DFT results

- hexagonal SiC (P63mc), carbon occupying the silicon site at a fault with the (4,1) stacking sequence on the (0001) plane, 4H stacking, Zhdanov numbers ordered toward the Si-polar face, net charge 0, vs. its bulk k site: HSE06 on r2SCAN geometries (VASP) (remark: not checked against measurements) site energy (0.3 Å from the fault's middle towards the cation face, in cubic stacking) 0.018 eV, site energy (2.2 Å from the fault's middle towards the anion face, in cubic stacking) 0.013 eV, site energy (4.7 Å from the fault's middle towards the anion face, in cubic stacking) -0.012 eV
- cubic GaAs (F-43m), copper interstitial at an intrinsic-type stacking fault with (111) fault plane, q = +1, with respect to the lowest-energy bulk site on the polar fault's low-energy side: PBEsol on rescaled r2SCAN geometries (VASP) (remark: not checked against measurements; uncertain by about 0.005 eV from the potential step across the fault) site energy (0.1 Å from the fault's middle towards the anion face, beside 3 As and 3 Ga) -0.036 eV
- cubic Ge (Fd-3m), silver interstitial at an intrinsic-type stacking fault with (111) fault plane, defect charge +1, most favorable bulk site taken as zero: PBEsol on rescaled r2SCAN geometries (VASP) (remark: not checked against measurements) site energy (1.6 Å from the fault's middle, beside 6 Ge) -0.194 eV
- GaP (F-43m), Zr on Ga's site at the coherent twin boundary on (111), a rotation twin, charge +1, relative to its site in the bulk on the polar fault's lower-energy side: r2SCAN (VASP) (remark: not checked against measurements; uncertain by about 0.005 eV from the potential step across the fault) site energy (1.2 Å from the fault's middle towards the anion face, in hexagonal stacking) -0.068 eV, site energy (2.0 Å from the fault's middle towards the cation face, in cubic stacking) -0.081 eV, site energy (4.3 Å from the fault's middle towards the anion face, in cubic stacking) -0.007 eV, site energy (5.1 Å from the fault's middle towards the cation face, in cubic stacking) 0.006 eV, site energy (7.5 Å from the fault's middle towards the anion face, in cubic stacking) 0.000 eV